Calculated properties

[DFT-PBEsol] single layer of In2S3 adopting an α-In2Se3-type lattice, ε_biaxial = -2%, homogeneous +P to −P switching, clamped cell (remark: not checked against measurements): switching barrier = 15.94 meV per 5-atom cell
[DFT-PBEsol] single layer of Ga2Se3 adopting an α-In2Se3-type lattice, ε_biaxial = -1%, homogeneous +P to −P switching, clamped cell (remark: not checked against measurements; the gap closes away from the polar form, so it's sensitive to the k-mesh): switching barrier = 104.34 meV per 5-atom cell